formula, system, method, remark, result
amorphous In-Ga-Zn oxide (In:Ga:Zn = 2:1:1), "O atom (bonded to 2 In and 2 Zn; 2.77 Å from the defect) at an O vacancy (charge +2; the missing O was bonded to 3 In and 1 Zn; nearest metals In at 2.4 Å, Zn at 2.5 Å, In at 2.6 Å, In at 2.6 Å and In at 3.4 Å)", HSE06 on r2SCAN geometries, such values missed their lab check; a learned potential made the glass, quadrupole coupling C_Q of ¹⁷O -1.82 MHz
amorphous In-Zn-O with In:Zn = 1:3, "O atom (bonded to 2 In and 2 Zn; 3.30 Å from the defect) at interstitial H (charge +1; as a hydroxyl; nearest metals Zn at 2.4 Å, Zn at 2.5 Å, Zn at 2.5 Å, Zn at 2.5 Å and In at 2.6 Å)", DFT-r2SCAN, "such values missed their lab check; a learned potential made the glass; the sign means little, as η is near 1", quadrupole coupling C_Q of ¹⁷O 2.78 MHz; field-gradient asymmetry η 0.91
amorphous InGaZnO4 (cooled at 3 K/ps), "O atom (bonded to 3 In at 2.09 to 2.12 Å), defect-free, quenched sample 5", HSE06 on r2SCAN geometries, such values missed their lab check; a learned potential made the glass, quadrupole coupling C_Q of ¹⁷O 4.77 MHz
amorphous Ga-Zn-O with Ga:Zn = 1:1, "O atom (bonded to 1 Ga and 2 Zn; 2.59 Å from the defect) at interstitial H (charge -1; as a hydroxyl; nearest metals Ga at 2.3 Å, Zn at 2.5 Å, Zn at 2.8 Å, Zn at 2.9 Å and Zn at 3.0 Å)", DFT-r2SCAN, "such values missed their lab check; a learned potential made the glass; metals trap two of the electrons, and in HSE06 such forms are almost never as stable as charge +1; includes a lasting rearrangement of the glass", quadrupole coupling C_Q of ¹⁷O 4.60 MHz; field-gradient asymmetry η 0.40